| formula | system | method | remark | log10 of the Mo(110)/SiO<sub>2</sub> uptake rate ratio at 150 °C | log10 of the Mo(110)/SiO<sub>2</sub> uptake rate ratio at 250 °C | log10 of the Mo(110)/SiO<sub>2</sub> uptake rate ratio at 350 °C |
|---|---|---|---|---|---|---|
| bare Mo(110) versus amorphous SiO2 with 4.1 OH per nm² | initial uptake of triethylaluminium with no inhibitor, precursor at 10 Pa | transition-state theory on optB88-vdW//r2SCAN+rVV10 (no better than guessing on published processes) | r2SCAN+rVV10 missed its lab check on sticking probabilities; first steps on ideal surfaces, not a film's selectivity; one patch of a glass that a learned potential made; the slab has a lower form; this approach missed its lab check on selectivity; uptake on Mo(110) may be too high | 0.0 | 0.0 | 0.0 |